1. beta-gallium(III) oxide, chromium substituting for gallium, octahedral Ga site, charge state +1, 2 unpaired electrons, no free-carrier scattering, 1×10²⁰ cm⁻³, direction-averaged: HSE06 (partly with r²SCAN force constants) + T-matrix and Boltzmann transport (remark: the same calculation in r2SCAN missed its lab check on dopants that give free carriers; the defect's scattering is probably a little low; leaves out scattering by the defect's spin or reorientation; the change in the bonds probably reaches beyond the atoms calculated) κ_L (300 K, defect IFC perturbation only) 14.1 W/mK
2. gallium antimonide, yttrium substituting for gallium, charge state 0, optimized geometry with off-center Y, similar to an interstitial-vacancy complex: r²SCAN + T-matrix and Boltzmann transport (remark: this method missed its lab check) κ_ph (T = 300 K, n_def = 1 × 10¹⁷ cm⁻³) 35.9 W/mK, phonon thermal conductivity at 300 K and a defect density of 1 × 10¹⁸ cm⁻³ 33.5 W/mK, k_L (300 K, defect conc. 1e19 cm⁻³) 23.7 W/mK, κ_L at 300 K with 1 × 10²⁰ defects/cm³ 10.8 W/mK, k_L (300 K, defect conc. 1e21 cm⁻³) 4.09 W/mK